{"compound": "AlCaHfO₆Sr", "space_group": "F-43m", "system": "(001) biaxial strain, ε = -1.5%", "method": "optB88-vdW", "density of states within about 0.2 eV of the Fermi level [states/eV per atom]": 0.436}
{"compound": "TiAl3-type Ga₃Nb", "system": "at 5 gigapascals", "method": "GGA-PBEsol", "change in volume [%]": -3.308}